{"compound": "HfCp(NMe2)3 adsorbed on Ge(100)-(2×1), with one OH and one H on each dimer, and every OH on the same side of the row", "system": "coverage 0.78 per nm², reacted: HfC11H24N3 (with H from the surface, on O)", "method": "RPBE-D3//r2SCAN+rVV10", "remark": "not checked against measurements; other products may be lower", "reactive adsorption energy relative to the gas-phase molecule (negative = exothermic) [eV]": -2.00}
{"compound": "H_i close to the Ge(001)–HfO2 boundary", "system": "0.2 Å into the Ge from interface 1, the upper (001) face of Ge against HfO2, bonded to 1 O at charge +1, bonded to 1 O at charge -1", "method": "HISS", "remark": "one site in one model; includes a wider rearrangement of the stack; its rebonding leaves an atom further out short of a bond; the H stays a proton, with its electrons on the stack's own atoms; the same calculation in HSE06 missed its lab check", "U_eff = E(q+1) + E(q−1) − 2E(q) at q = 0 [eV]": -4.01}
{"compound": "the reaction Ni(iPr-amd)2* → Ni(CH3CH(CH2)NC(CH3)NCH(CH3)CH3)(iPr-amd)* + H* on Al/Ni-terminated NiAl(110) precovered with 4.9 C2H5 per nm²", "system": "1.64 nm² cell, iPr-amd: N,N'-diisopropylacetamidinate", "method": "harmonic transition-state theory on optB88-vdW//rev-vdW-DF2", "remark": "the same calculation in rev-vdW-DF2 missed its lab check on clean surfaces' barriers; the barrier may be too high, as the path starts above the reactants' lowest state; may be too fast, as any rise to the separated fragments isn't counted", "base-10 logarithm of the forward reaction rate constant in s⁻¹ at 200 °C": -11.3, "base-10 logarithm of the forward reaction rate constant in s⁻¹ at 300 °C": -7.3, "base-10 logarithm of the forward reaction rate constant in s⁻¹ at 400 °C": -4.5, "log10 of the reactive sticking probability at 300 °C, assuming no blocking by the layer": -15.2}
{"compound": "gas-phase reaction Ru(NH2)F4 + NH3 → Ru(NH2)2F3 + HF", "method": "ωB97M-V//ωB97X-D3(BJ)", "remark": "this method missed its lab check on transition metals' reaction enthalpies", "enthalpy of reaction at 298 K [kJ/mol]": -61.7, "reaction Gibbs free energy (T = 100 °C, p = 1 bar) [kJ/mol]": -57.0, "reaction Gibbs free energy (T = 200 °C, p = 1 bar) [kJ/mol]": -56.0, "reaction Gibbs free energy (T = 300 °C, p = 1 bar) [kJ/mol]": -55.2, "reaction Gibbs free energy (T = 400 °C, p = 1 bar) [kJ/mol]": -54.6}
{"compound": "amorphous In-Ga-Zn-O (In:Ga:Zn = 2:1:1)", "system": "O atom (neighbours Ga at 1.96 Å (which has 5 O), Zn at 1.98 Å (4 O), Zn at 2.13 Å (5 O), In at 2.14 Å (6 O); 2.62 Å from the defect) at interstitial H (charge -1; as H on metal; nearest metals Ga at 1.6 Å, In at 2.6 Å, Ga at 2.7 Å, Zn at 2.7 Å and Ga at 2.8 Å)", "method": "DFT-r2SCAN", "remark": "such values missed their lab check; a learned potential made the glass; usually not the lowest form at this charge", "NQCC C_Q for ¹⁷O [MHz]": 2.63, "quadrupolar asymmetry parameter ηQ": 0.54}
{"compound": "the reaction hfac* → CF3CCHC(CF3)O* + O* on Al/Cu-terminated θ-CuAl2(101)", "system": "hfac: hexafluoroacetylacetonate", "method": "RPBE//rev-vdW-DF2", "remark": "the surface itself rearranges; further bonds break past the saddle", "Ea from the adsorbed reactant [eV]": 0.56}
{"compound": "amorphous SiO2 with 4.1 OH/nm²", "system": "band of the C-C stretch of CH3 bonded to C (mixed with the C-C stretch of CH2 bonded to C and Si; one mode per cell) at the reacting site after the step O-H* + Si(nPr)Cl3 → O-Si(nPr)Cl2* + HCl, cell area 1.5 nm²", "method": "DFT-PBEsol", "remark": "not checked against measurements; one small patch, and a learned potential made the glass; the product may have lower forms", "surface-normal component of the infrared intensity per cell [km/mol]": 0.3}
{"compound": "monoclinic ZrO2", "space_group": "P21/c", "system": "Si_Zr-Va_O associate, charge -1, spin 1/2, on the O site with 3 Zr at a mean 2.09 Å, about C1 symmetry, nucleus: Si with 2 O at 1.69 to 1.72 Å and 1 Zr at 2.77 Å, part of the defect and with the most spin", "method": "PBEsol on HSE06 geometries", "remark": "the isotropic part lacks core polarization", "²⁹Si isotropic hyperfine coupling constant [MHz]": -617, "anisotropic ²⁹Si hyperfine constant b (A∥ = a + 2b) [MHz]": -53.2}